First-principles data

At the PBE level, InYN2 [P4/nmm] (uniaxial strain ∥ [110]: -1.6%) shows a mean transverse strain of 0.419 %.